[TASK] near-interface O vacancy with added NH, for a-HfO2 on a-In2O3, z = 2.0 Å into amorphous HfO2, with z = 0 at interface 1 (remark: one site in one model; a metastable level in HSE06; the passivant doesn't stay bonded at the defect; the same calculation in HSE06 missed its lab check): thermodynamic charge-state transition energy (+1/0) measured from the valence band top of amorphous In2O3 = 0.55 eV